DFT results

compound & symmetry & case & theory & remark & result \\
\hline
Al2RuTi & F-43m & - & DFT (LDA) & without LO-TO splitting & highest optical phonon frequency at Γ 385 cm-1 \\
Al3P2As & Imm2 & biaxially strained by -1.6% in the (001) plane & DFT (r2SCAN) & - & atomic volume 20.9 Å^3/atom \\
Cu5LaF8 & I-4m2 & - & DFT (r2SCAN) & without LO-TO splitting & highest optical phonon frequency at Γ 528 cm-1 \\
IrNbHfTi & F-43m & - & SevenNet-0 (machine-learned potential) & - & atomic volume 17.2 Å^3/atom \\
Ni2PdPtSi2 & P4mm & - & WC & - & heat of formation -0.69 eV atom⁻¹ \\
LiHSe & Cc & under uniaxial strain of -1.6% in the [001] direction & PET-OMat-S (machine-learned potential) & - & atomic volume 18.5 Å^3/atom \\
BaCd3Se4 & P63/mmc & - & DFT (PBEsol) & - & lowest zone-center optical phonon frequency (negative if imaginary) -32.39 cm-1 \\
MgNiSc & P-62m & - & DFT (LDA) & - & mean density of states in a window of roughly ±0.2 eV centred on E_F 0.899 states/eV per atom \\
SnMnLi2Se4 & I-4 & biaxially strained by +3% in the (001) plane & hybrid DFT (HSE06) & - & strain along the (001) plane normal -3.851 % \\
Al3Hf4 & P6/mmm & - & DFT (LDA) & - & atomic volume 18.0 Å^3/atom \\
VCsBr6 & C2/m & - & hybrid DFT (HSE06) & without LO-TO splitting & highest optical phonon frequency at Γ 251 cm-1 \\
ZrSi2 & Cmcm & -1.5% uniaxial strain along [100] & hybrid DFT (HSE06) & without LO-TO splitting & highest optical phonon frequency at Γ 458 cm-1 \\
BaSrAuAs & F-43m & - & WC & - & m_h* (harmonic average over directions) 0.241 m_0 \\
Zn3Cd2MgTe6 & P3m1 & - & PET-OMat-S (machine-learned potential) & - & atomic volume 32.6 Å^3/atom \\
ordered Sn0.25Ge0.625Si0.125 & P3m1 & under uniaxial strain of -3% in the [0001] direction & DFT (r2SCAN) & - & mean ε_trans 0.601 % \\
ordered Mo0.5W0.5TiSi2 & Pmm2 & - & DFT (PBEsol) & - & mean density of states in a window of roughly ±0.2 eV centred on E_F 0.431 states/eV per atom; G_H 92.90 GPa; Young's modulus (Voigt–Reuss–Hill average) 237.6 GPa; Voigt-Reuss-Hill Poisson ratio ν_VRH 0.279; v_L (polycrystal) 6.598 km s⁻¹; transverse sound velocity v_t of the polycrystalline aggregate 3.654 km s⁻¹ \\